First-principles data

Task: estimate the HSE06+D3(BJ) result for GaAl₂BN₄ (space group P6̄m2, #187) (at 3 GPa).
Answer: theoretical minimum vertical band gap 3.211 eV

Q: What does DFT (r2SCAN) give for Zr₃GeO₈ (space group Immm, #71) (+1% uniaxial strain along [010])?
A: The theoretical minimum vertical band gap is 2.576 eV.

Q: What does DFT-PBE give for SnSi₇Ge₈ (space group Cm, #8) (+2.4% biaxial strain in the (100) plane) (remark: doubtful: the gap is so narrow that the bands may be crossed or inverted)?
A: The theoretical minimum vertical band gap is 0.103 eV.

Q: What does rSCAN give for ZrTiS₄ (space group P4̄m2, #115) (at 6 GPa)?
A: The theoretical minimum vertical band gap is 0.557 eV.

Task: estimate the HSE06@PBE result for Mo2SeTe3 (space group P-6m2) (-3% biaxial strain in the (0001) plane).
Answer: theoretical minimum vertical band gap 1.038 eV

Q: What does DFT-PBE give for PbSnCl₄ (space group R3̄m, #166)?
A: The theoretical minimum vertical band gap is 3.155 eV.

Q: What does r²SCAN+D3(BJ) give for a nanosheet of Ga₆Te₃Se₂S?
A: The theoretical minimum vertical band gap is 1.849 eV.

Task: estimate the hybrid DFT (HSE06) result for SnSi₄C₅ (space group P3m1, #156) (-3% uniaxial strain along [1-100], other dimensions held).
Answer: theoretical minimum vertical band gap 3.061 eV